optB88-vdW//rev-vdW-DF2 predicts that the reaction POF3* → PF3* + O* on Pt(111) (remark: not checked against measurements) has a reaction energy with each species adsorbed separately of 0.09 eV.
DFT-HSE06 gives a Ga atom (bonded to 3 N at 1.86 to 1.87 Å; 2.4 Å from the defect's centre; 5.7 Å into the GaN from the interface at the Ga face (0001) of GaN) at an N vacancy (charge +3; 6.0 Å into the GaN from the interface at the N face (000-1) of GaN) in a stack of Si3N4 on the polar faces of GaN (remark: one small model of the interface) an IAO partial charge on Ga in the ground state of 0.88 e.
HSE06 on r2SCAN geometries predicts that an O atom (bonded to 1 In and 3 Zn; 3.28 Å from the defect) at an O vacancy with two H 4.1 and 4.2 Å away (charge 0; as two H on metals; the missing O was bonded to 4 In; the metals nearest to the vacant site are In at 2.3 Å, In at 2.6 Å, In at 2.6 Å, In at 2.8 Å and Zn at 3.0 Å) in amorphous indium zinc oxide with an atomic In:Zn ratio of 1:2 (remark: such values missed their lab check; a learned potential made the glass) has a ¹⁷O NMR quadrupolar coupling parameter C_Q of -2.39 MHz.
DFT-r2SCAN predicts that an O atom (bonded to 4 Zn; 3.87 Å from the defect) at interstitial H (charge -1; as a hydroxyl; nearest metals Zn at 2.3 Å, Zn at 2.3 Å, Zn at 2.5 Å, Zn at 2.5 Å and In at 2.6 Å) in amorphous indium zinc oxide with an atomic In:Zn ratio of 1:5 (remark: such values missed their lab check; a learned potential made the glass; it may ionize in a larger cell; metals trap two of the electrons, and in HSE06 such forms are almost never as stable as charge +1) has a ¹⁷O NMR quadrupolar coupling parameter C_Q of -1.95 MHz and an asymmetry parameter η of the electric field gradient tensor of 0.67.
r2SCAN+rVV10 predicts that a Cl atom (bonded to Si) of intact adsorbed Si2Cl6 on distorted, bare (100) slab of cubic TaN (coverage 0.65 per nm²) (remark: the thin slab distorts; the surface is metastable, as it has a lower form; partly dissociated, with a bond stretched by over 18%) has a bonded Cl–Si distance of 2.07 Å and a vertical position with respect to the top non-H surface atom prior to adsorption of 4.2 Å.
r2SCAN+rVV10 gives the band of the C-C stretch of CH bonded to two C and Hf (mixed with the bend of CH bonded to two C and Hf; C-C stretch of CH3 bonded to C; the 3rd highest in wavenumber of 3 such; 2 modes per cell) at the reacting site after the step O-H* + Hf(MeCp)2Me(OMe) → O-Hf(MeCp)2Me* + MeOH on α-cristobalite SiO2(101) with a single-silanol density of 4.9 nm⁻² (1.6 nm² cell) (remark: such values missed their lab check in r2SCAN+rVV10; the product may have lower forms) a harmonic vibrational frequency of the band's lowest mode of 1261 cm⁻¹ and a harmonic wavenumber of the highest mode in the band of 1276 cm⁻¹.
DFT-r2SCAN gives the 12 O atoms (those within 4 Å of the defect) at interstitial H (charge -1; as H on metal; nearest metals Zn at 1.6 Å, Ga at 2.2 Å, Ga at 2.6 Å, Ga at 3.0 Å and Zn at 3.1 Å) in amorphous oxide with a metal composition of In:Ga:Zn = 1:1:4 (remark: not checked against measurements; a learned potential made the glass; usually not the lowest form at this charge; includes a lasting rearrangement of the glass; without the cell's charged background, about 0.2 eV higher per unit of positive charge) a mean O 1s binding energy shift in the initial-state approximation, relative to the same atoms without the defect of -0.17 eV.
DD-PBE0 on HSE06 geometries gives Al incorporated on the Zr sublattice next to N incorporated on the O sublattice (Al(Zr)–N(O)) in HfZrO4 [Pc, monoclinic] (polar orthorhombic phase, Hf and Zr in alternate (001) planes, charge +1, spin 1/2, on the O site with 1 Hf and 2 Zr at a mean 2.11 Å, about C1 symmetry, nucleus: Hf with 6 O at 2.03 to 2.20 Å and 1 N at 2.34 Å, 2.34 Å from the atom with the most spin) a spin-up minus spin-down electron count in the atom's Voronoi cell of -0.008 electrons.
r2SCAN+rVV10 gives tetragonal (P42/nmc) ZrO2 with Al on 6.25% of the cation sites and compensating vacancies on 1.56% of the O sites, with the dopants filling adjacent cation planes in turn, normal to the polar phase's c axis (stress-free, Zr30Al2O63 cell) (remark: not checked against measurements) a Hill bulk modulus, BH of 183 GPa and a Hill-averaged shear modulus of 63 GPa.
G0W0@ωB97X-D3(BJ)//ωB97X-D3(BJ) predicts that gaseous (SiMe2OMe)2O (name: 1,3-dimethoxytetramethyldisiloxane) has a binding energy of occupied level 7, counted from the highest, with levels of like energy grouped of 12.6 eV, a binding energy of occupied level 8, counted from the highest, with levels of like energy grouped of 12.7 eV, a binding energy of occupied level 9, counted from the highest, with levels of like energy grouped of 13.1 eV, a binding energy of occupied level 10, counted from the highest, with levels of like energy grouped of 13.4 eV, a binding energy of occupied level 11, counted from the highest, with levels of like energy grouped of 13.8 eV and a binding energy of occupied level 12, counted from the highest, with levels of like energy grouped of 14.1 eV.
DFT-r2SCAN gives NbAl3 [I4/mmm, tetragonal] (D022 structure, under a constant hydrostatic pressure of 4 GPa, in tension along [100], other stresses relaxed, stress and strain counted from the hydrostatic state) (remark: past the first instability in r2SCAN) a lateral strain in the [010] direction at 15% elongation of -5.8 %, a lateral strain in the [010] direction at 16.2% elongation of -6.9 % and a lateral strain in the [010] direction at 17.5% elongation of -10.8 %.
HSE06 ΔSCF gives an O atom (bonded to 1 P at 1.61 Å and 1 Si at 1.63 Å with an angle of 153°; bonded to the added P; 1.8 Å into the amorphous SiO2 from the interface) at a Si dangling bond (backed by two O and one Si) with P in place of the Si (charge 0; 1.5 Å into the amorphous SiO2 from the interface) in a stack of (110)Si/SiO2 structure (remark: atoms' shifts narrowly missed their lab check; one small model of the interface) an O 1s binding energy shift relative to the average inside the defect-free amorphous SiO2 of -0.59 eV.
DFT-PBEsol gives the band of the rock of CH3 bonded to Al (mixed with the bend of OH bonded to two Al; the lower in wavenumber of 2 such; one mode per cell) at the reacting site after the step O-SiMe3* + AlMe3 → O-AlMe2* + SiMe4 (earlier: SiMe3(NMe2) binds at O-H and loses NMe2 as HNMe2) on α-Al2O3(0001) (hydroxylated, bridging OH: 15.3 nm⁻²) (1.4 nm² cell) (remark: not checked against measurements; the product may have lower forms; less sure, as it couples to atoms that were held) an infrared intensity I⊥ (per cell, field perpendicular to the surface plane) of 7.6 km/mol.
DFT-PBEsol gives the O-decorated interface (7 O/nm²) between two C40 VSi2(0001) crystals (listed from the bottom up, close-packed rows parallel) (remark: the same calculation in r2SCAN missed its lab check; an idealized interface; the parted faces rebuild; a lower structure may exist) a smallest work of separation among the possible fracture planes of 2.30 J/m2.
rev-vdW-DF2 gives adsorbed Al(C2H5)2(CH3O) on the Al-terminated ZrAl3(110) slab in the D0₂₃ structure (remark: some starts fell apart, so it may be short-lived) an Al–O bond length in the adsorbate of 1.88 Å and a C–O bond length in the adsorbate of 1.44 Å.
r2SCAN with semicore states predicts that a Zn atom (bonded to 4 O at 1.93 to 2.29 Å) in amorphous oxide with a metal composition of In:Ga:Zn = 2:1:2 (defect-free, quenched sample 7) (remark: such values missed their lab check; a learned potential made the glass) has an electric quadrupole interaction constant C_Q(⁶⁷Zn) of 36.4 MHz.